Compound	Case	Functional	Result
layered hexagonal (held flat) GaN with In on 4.17% of the cation sites	stress-free, one quasi-random Ga46In2N48 cell	r2SCAN+rVV10	cell volume divided by the number of cation sites 22.52 Å^3; c/a ratio 1.424
m-phase Hf₀.₅Zr₀.₅O₂ (P21/c) containing yttrium at 6.25% and tantalum at 6.25% of all cations	epitaxially strained to the (001) plane of the polar phase at +2% biaxial strain, in its own lowest-energy orientation, single Hf₁₄Zr₁₄Y₂Ta₂O₆₄ SQS	r2SCAN+rVV10	cell volume divided by the number of cation sites 35.02 Å^3; (σ_xx + σ_yy)/2 with z along the plane normal, tensile positive 0.0 GPa